Computed values

Au3Ag2Sn3 (P63/mcm), (10-11) surface, 11.2 Å film by HISS → work function 4.54 eV
Ga3B2NP4 (R3m), (11-20) surface, 5.2 Å film by WC → work function 5.20 eV
titanium gallium nitride Ti3GaN (P4/mbm), (100) slab, t_film = 14.1 Å by LDA → work function 2.69 eV
Ag-Cu compound AgCu2 (I4/mmm), (110) slab, t_film = 5.7 Å by vdW-DF-C09 → work function 4.61 eV
Sc-Zr-Ni compound Sc4ZrNi5 (P4/mmm), (101) slab, t_film = 6.1 Å by r²SCAN → work function 3.77 eV
Hf2IrSi2 (P4/mbm), (100) surface, 12.4 Å film by HSE (remark: doubtful) → work function 3.93 eV
Ta-Rh compound TaRh (P4/mmm), (101) slab, t_film = 4.6 Å by HISS+SOC → work function 4.63 eV
Fe-Co compound Fe3Co (P4/nmm), (100) slab, t_film = 8.4 Å by GGA-PBEsol → work function 4.10 eV
lanthanum titanium nickel germanide LaTiNi2Ge2 (P-3m1), (11-20) slab, t_film = 8.2 Å by r²SCAN+rVV10 → work function 3.96 eV
nickel silver silicide Ni2AgSi (P4/mmm), (110) slab, t_film = 3.9 Å by HSE → work function 4.49 eV
MgLaAu4Zn2 (R-3m), (10-10) surface, 6.4 Å film by r²SCAN+SOC → work function 3.82 eV
L21 MnCo2Al(110) surface, t_film = 8.0 Å by GGA-PBEsol → work function 4.80 eV